optB86b-vdW on r2SCAN geometries predicts that vacancy-mediated beryllium diffusion in TaC (No. 225) (on the C sublattice, in a pair with one C vacancy) (remark: not checked against measurements; activation energies built on it missed their lab check) has an Em (3D) of 2.72 eV and a peak energy of the highest impurity–vacancy exchange step, measured from the most strongly bound impurity–vacancy pair of 2.72 eV.
DFT-r2SCAN gives Ta diffusion along the Σ3 (111)[1-10] symmetric tilt grain boundary in fcc Rh (remark: this method missed its lab check) a segregation energy relative to the most stable site in bulk Rh (negative = favourable) of -0.08 eV.
r2SCAN with HSE06 band edges gives N_O in hafnon (HfSiO4) (remark: this method missed its lab check on levels) a ZPL (e⁻ capture at q = 0) of 4.63 eV, an E_rel (e⁻ capture at q = 0) of 1.13 eV, a mean phonon energy ħω for electron capture at q = 0 of 70 meV, a Huang–Rhys factor (lower bound) for electron capture in the 0 charge state of 16.2, a classical CC-diagram barrier to nonradiative electron trapping by a defect of charge 0 of 2.70 eV and an emission FWHM at room temperature for electron capture in charge state 0 of 0.71 eV.
ωB97M-V/SMD//B3LYP-D4 gives the oxidation by aqueous Cl2 of the Si–Si bond in silicon modeled as a Si(SiH3)(OH)2–SiH3 cluster (3 additional explicit water molecules, 1 M etchant, single-step oxidation) (remark: this method missed its lab check) a ΔEel(separated reactants → reactant complex) of -45.5 kJ/mol, an electronic energy of the transition state relative to the separated reactants (2 Si-Cl bonds form, Si-Si breaks and Cl-Cl breaks) of 7.2 kJ/mol and a ΔEel(separated reactants → product complex) of -480.2 kJ/mol.
r2SCAN with semicore states gives a Zn atom (bonded to 4 O at 1.90 to 2.07 Å) in amorphous oxide with a metal composition of In:Ga:Zn = 1:1:2 (melt-quench model no. 7, without defects) (remark: such values missed their lab check; a learned potential made the glass) a ⁶⁷Zn quadrupolar coupling constant C_Q of 32.7 MHz.
r2SCAN+rVV10 predicts that the band of the Si-O stretch of OH bonded to Si (mixed with the bend of OH bonded to Si; motion of the slab's own bonds; the lower in wavenumber of 2 such; 3 modes per cell) at the reacting site before the step O-HfCl3* + glycol → O-HfCl2(OCH2CH2OH)* + HCl (earlier: HfCl4 binds at O-H and loses Cl as HCl) on α-cristobalite SiO2(101) with 4.9 single silanols per nm² (1.6 nm² cell) (remark: such values missed their lab check in r2SCAN+rVV10) has a lowest harmonic frequency in the band of 909 cm⁻¹, a maximum harmonic wavenumber among the band's modes of 930 cm⁻¹, a harmonic frequency ω seen with the IR field perpendicular to the surface plane of 920 cm⁻¹ and a harmonic IR band position for light polarized parallel to the surface of 914 cm⁻¹.
DFT-PBEsol predicts that GaN:Mg,Zr (16.7 and 16.7 cat%, respectively), layered hexagonal structure with the layers fixed flat (epitaxially strained to the (0001) plane of the wurtzite phase at +2% biaxial strain, single Ga32Mg8Zr8N48 SQS) (remark: not checked against measurements) has an energy above the wurtzite film of 222.7 meV per formula unit.
rev-vdW-DF2 gives the reaction CoCp(CO)2* → Co(CO)2* + (Cp)* on Si-terminated CoSi2(111) precovered with 2.0 (Cp) per nm² (cell cross-section 1.49 nm^2) (remark: this method missed its lab check on clean surfaces' barriers; the layer rearranges into a higher form than its reference, and a lower one may exist; the search may have missed a lower arrangement of the layer; any barrier to entering the layer is left out; DFT didn't follow the whole path) a TS energy vs. gas-phase reactant of 0.09 eV.